Calculated properties

Task: estimate the RPBE//rev-vdW-DF2 result for RuO(OH)(ads) → RuO(ads) + OH(ads) on Ru(10-11) (remark: this method puts whole depositions too far uphill).
Answer: reaction energy E_rxn, non-interacting separate adsorbates 0.21 eV

Q: What does RPBE//rev-vdW-DF2 give for the reaction Si2* → 2 Si* on Mo(110) (remark: not checked against measurements)?
A: The reaction energy E_rxn, non-interacting separate adsorbates is 0.09 eV.